bare Ru(0001), reaction [C4H9S]* + AlCl3 → Cl* + [C4H9S]AlCl2 at a full inhibitor layer of butanethiol (bound by BuSH → C4H9S* + ½ H2; 5.7 per nm²), 1.57 nm² cell
functional: r2SCAN+rVV10
Bader charge on the reacting Ru atom in the transition state: 0.08 e
Bader charge on the reacting S atom in the transition state: -0.44 e
Bader charge on the reacting Al atom in the transition state: 2.42 e
Bader charge on the reacting Cl atom in the transition state: -0.76 e